Within hybrid DFT (HSE06), arsenic incorporated on the silicon sublattice (As<sub>Si</sub>) in Pd<sub>3</sub>Ca<sub>2</sub>Si (R-3m) (1 of 4 replaced) is found to have a N(E) within ~0.4 eV of E<sub>F</sub> of 0.296 states/eV per atom.

CoTi2Se4 (C2/m) was studied in optB88-vdW, where its N(E) within ~0.2 eV of E<sub>F</sub> equals 0.620 states/eV per atom, its near-E<sub>F</sub> spin polarization equals -13.21 % and its largest local spin magnetic moment μ<sub>spin</sub> equals 0.340 μB.

Within r2SCAN+SOC, sulfur incorporated on the oxygen sublattice (S<sub>O</sub>) in BiPtBaO<sub>6</sub> (P312) (1 of 18 replaced) is found to have a N(E) within ~0.4 eV of E<sub>F</sub> of 0.453 states/eV per atom.

A neutral Y vacancy in La3YSb4 (Cmmm) (32-atom cell) was studied in DFT (PBEsol), where its N(E) within ~0.4 eV of E<sub>F</sub> equals 0.466 states/eV per atom.

Ni<sub>6</sub>Au<sub>4</sub>PdMn (Pmm2) was studied in MACE-MPA-0 (machine-learned potential), where its bulk modulus B<sub>0</sub> equals 155 GPa.

Mg3In (P63/mmc) was studied in rVV10, where its N(E) within ~0.4 eV of E<sub>F</sub> equals 0.440 states/eV per atom.

Within HISS, SnCdPAs (I2<sub>1</sub>2<sub>1</sub>2<sub>1</sub>) is found to have a computed max. energy gap near E<sub>F</sub> of 1.149 eV and a computed HOMO-LUMO energy gap ΔE<sub>HL</sub> of 1.149 eV.

The (10-11) surface of Ag2Cu3 (R-3m) (7.0 Å film) was studied in DFT (r2SCAN), where its average nearest-neighbor distance ⟨d<sub>NN</sub>⟩ equals 2.521 Å, its slab thickness d between the centres of the outermost atoms equals 5.942 Å and its minimum atomic pair distance r<sub>min</sub> equals 2.424 Å.

Barium incorporated on the lanthanum sublattice (Ba<sub>La</sub>) in InNi<sub>2</sub>La (P6<sub>3</sub>/mmc) (1 of 8 replaced) was studied in DFT (PBEsol) (remark: doubtful), where its substitution energy E<sub>sub</sub> equals 1.1 eV.

an Al<sub>2</sub>BP<sub>2</sub>As(11-20) slab (P3m1) (3.7 Å thick film) was studied in hybrid DFT (HSE06) (remark: doubtful: it includes the strain energy of another functional's geometry), where its surface energy equals 0.7 J/m².

Within DFT (PBEsol), Ge3Si11 (Cm) is found to have a length of lattice vector a of 16.91 Å, a cell parameter along the b axis of 3.885 Å and a c-axis length of 9.500 Å.

Ba4Au3 (R-3m) was studied in DFT (PBEsol), where its N(E) within ~0.2 eV of E<sub>F</sub> equals 0.821 states/eV per atom, its G<sub>VRH</sub> equals 11.93 GPa, its Hill-averaged Young's modulus equals 31.47 GPa, its elastic stiffness constant C<sub>11</sub> equals 45.08 GPa, its elastic stiffness constant C<sub>12</sub> equals 21.01 GPa and its elastic stiffness constant C<sub>13</sub> equals 21.98 GPa.

Within DFT (r2SCAN), an Au<sub>7</sub>Pd<sub>4</sub>(010) slab (P-1) (9.7 Å thick film) is found to have an electron work function of 5.1 eV.

Within DFT (r2SCAN), the (0001) surface of Pd3Zn2Al2 (R-3m) (6.8 Å film) is found to have an average nearest-neighbor distance ⟨d<sub>NN</sub>⟩ of 2.509 Å, a slab thickness d between the centres of the outermost atoms of 5.089 Å and a minimum atomic pair distance r<sub>min</sub> of 2.483 Å.

Within r2SCAN+rVV10, a Ni<sub>4</sub>Sc<sub>3</sub>Y(10-10) slab (R-3m) (5.1 Å thick film) (remark: doubtful: it includes the strain energy of another functional's geometry) is found to have a surface energy of 1.7 J/m².

corundum-type Ta<sub>2</sub>Mg<sub>4</sub>O<sub>9</sub> was studied in hybrid DFT (HSE06), where its length of lattice vector a equals 5.153 Å, its c-axis length equals 14.03 Å, its density equals 6.208 g/cc, its average nearest-neighbor distance ⟨d<sub>NN</sub>⟩ equals 1.964 Å and its mean interatomic distance between tantalum and its 6 nearest neighbouring atoms equals 2.005 Å. In experiments on it, a = 5.17, c = 14.143 Å (Nb2Mn4O9 type).